Calculated properties

* W3C2 (space group P63/mmc): DFT (r2SCAN) net magnetic moment 0.00 μB per atom
* cubic LiCuTe (space group F-43m, cubic): HSEsol net magnetic moment 0.00 μB per atom
* rhombohedral GeV2O7 (space group R-3c, rhombohedral): DFT (r2SCAN) net magnetic moment 0.00 μB per atom
* orthorhombic cobalt fluoride (space group Pbca, orthorhombic): r²SCAN+U net magnetic moment 0.00 μB per atom
* trigonal Hf2Ag3B3 (space group P-3m1, trigonal): DFT (r2SCAN) net magnetic moment 0.00 μB per atom
* monoclinic BiNi2AlO6 (space group C2, monoclinic): r²SCAN+U+rVV10 net magnetic moment 0.00 μB per atom
* orthorhombic Al2IrO5 (space group Cmcm, orthorhombic): DFT (r2SCAN) net magnetic moment 0.00 μB per atom
* monoclinic NiMo2O4 (space group Cc, monoclinic): r²SCAN+U net magnetic moment 0.00 μB per atom
* tetragonal Ba2V5SbAs4 (space group I4/m, tetragonal): DFT (r2SCAN) (remark: the magnetic order is undecided) net magnetic moment 0.08 μB per atom
* orthorhombic ZrSnSiO6 (space group Pmna, orthorhombic): r²SCAN+rVV10 net magnetic moment 0.00 μB per atom
* tetragonal GeTcO4 (space group I4_1md, tetragonal): hybrid DFT (HSE06) net magnetic moment 0.00 μB per atom
* orthorhombic WMo2Ni3Si3 (space group Pnma, orthorhombic): DFT (r2SCAN) net magnetic moment 0.00 μB per atom
* tetragonal YCoGe (space group P4/nmm, tetragonal): DFT (r2SCAN) net magnetic moment 0.00 μB per atom
* cubic Lu(BH4)3 (space group Fm-3c, cubic): DFT (r2SCAN) net magnetic moment 0.00 μB per atom
* orthorhombic Ba3Zn3Bi4 (space group Pnma, orthorhombic): DFT (r2SCAN) net magnetic moment 0.00 μB per atom
* orthorhombic Ni3ZrO5 (space group Pca2_1, orthorhombic): r²SCAN+U net magnetic moment 0.00 μB per atom
* tetragonal Ag2MgO2 (space group P4_12_12, tetragonal): DFT (r2SCAN) net magnetic moment 0.00 μB per atom
* trigonal Sr2MgMn2P2O2 (space group P-3m1, trigonal): DFT (r2SCAN) net magnetic moment 0.00 μB per atom
* LaCu2Au4 (space group P212121): DFT (r2SCAN) net magnetic moment 0.00 μB per atom
* W2Co3Si Laves phase: DFT (r2SCAN) (remark: the magnetic order is undecided) net magnetic moment 0.13 μB per atom
* orthorhombic CaMn4Al6Si2 (space group Immm, orthorhombic): DFT (r2SCAN) net magnetic moment 0.00 μB per atom
* Ni2SiO5 (space group P21/c): r²SCAN+U net magnetic moment 0.25 μB per atom
* orthorhombic BeB2C2 (space group Pmmn, orthorhombic): r²SCAN+rVV10 net magnetic moment 0.00 μB per atom
* orthorhombic indium(II) iodide (space group Pnna, orthorhombic): HSEsol net magnetic moment 0.00 μB per atom
* tetragonal Al2SiSe (space group I-42d, tetragonal): DFT (r2SCAN) net magnetic moment 0.00 μB per atom
* monoclinic YCu5S4 (space group P2_1/c, monoclinic): r²SCAN+rVV10 net magnetic moment 0.00 μB per atom
* triclinic MnSb2Se5 (space group P1, triclinic): r²SCAN+rVV10 net magnetic moment 0.00 μB per atom
* monoclinic BiRhRuO6 (space group Cc, monoclinic): DFT (r2SCAN) net magnetic moment 0.00 μB per atom
* triclinic Pd13Se2 (space group P-1, triclinic): DFT (r2SCAN) net magnetic moment 0.00 μB per atom
* rhombohedral CuGaO3 (space group R3c, rhombohedral): DFT (r2SCAN) net magnetic moment 0.00 μB per atom
* Ca4MgNiSi2 (space group I4/mcm): DFT (r2SCAN) net magnetic moment 0.00 μB per atom
* orthorhombic Ba2La4CuPtO10 (space group Cmmm, orthorhombic): r²SCAN+U (remark: the magnetic order is undecided) net magnetic moment 0.06 μB per atom